Calculations on the reaction [C2H6N]* + Ru(EtCp)2 → EtCp* + [C2H6N]Ru(EtCp) (Ru(EtCp)2 = bis(ethylcyclopentadienyl)ruthenium) at a full inhibitor layer of (dimethylamino)trimethylsilane (bound by SiMe3(NMe2) → SiC3H9* + C2H6N*; 1.2 per nm²) on W(110) with a (2×1) array of threefold-coordinated O adatoms at a coverage of 0.5 ML (surface cell area 1.70 nm², p = 10 Pa) with transition-state theory on optB88-vdW//r2SCAN+rVV10 (remark: not checked against measurements; an inhibitor lifts off the surface, over an unknown barrier; from a constrained structure, not a true saddle; with estimated vibrations) yield a log10[k(250 °C)/s⁻¹] for the adsorbed precursor state reacting of -21.9.

Calculations on the reaction MoCl5 → MoCl4* + Cl* at a full inhibitor layer of (dimethylamino)trimethylsilane (bound by SiMe3(NMe2) + F* → C2H6N* + SiC3H9F; 2.5 per nm²) on amorphous HfO2 with 6.7 F per nm² (1.19 nm² cell, gas at 10 Pa) with transition-state theory on HSE06-D3(BJ)//r2SCAN+rVV10 (remark: not checked against measurements; one patch of a glass that a learned potential made; the slab has a lower form; with estimated vibrations) yield a log10[k(400 °C)/s⁻¹] for the adsorbed precursor state reacting of 4.7.

With transition-state theory on optB88-vdW//r2SCAN+rVV10, we obtain for the reaction [C5H4N]H* + Ru(EtCp)2 → [C5H4N]Ru(EtCp)* + EtCpH (Ru(EtCp)2 = bis(ethylcyclopentadienyl)ruthenium) at a full inhibitor layer of pyridine (bound by pyridine → C5H4N* + H*; 2.0 per nm²) on amorphous MoO3 with 4.1 OH/nm² (model of the native oxide on Mo) (surface cell area 1.46 nm², p = 10 Pa) (remark: not checked against measurements; a structure isn't fully relaxed; from a constrained structure, not a true saddle; its electronic state is in doubt; one patch of a glass that a learned potential made; with estimated vibrations) a log10[k(250 °C)/s⁻¹] for the adsorbed precursor state reacting of -15.6.

Calculations on the reaction O-H* + MoO2(acac)2 → O-MoO2(acac)* + Hacac (MoO2(acac)2 = bis(acetylacetonato)dioxomolybdenum) at a full inhibitor layer of aniline (bound by aniline + OH* → C6H6N* + H2O; 4.5 per nm²) on a-Al2O3 (7.2 OH/nm²) (surface cell area 1.11 nm², p = 10 Pa) with transition-state theory on optB88-vdW//r2SCAN+rVV10 (remark: not checked against measurements; a surface atom is drawn up, over an unknown barrier; crowded by its periodic images; from a constrained structure, not a true saddle; one patch of a glass that a learned potential made; the slab has a lower form; with estimated vibrations) yield a log10[k(250 °C)/s⁻¹] for the adsorbed precursor state reacting of -41.1.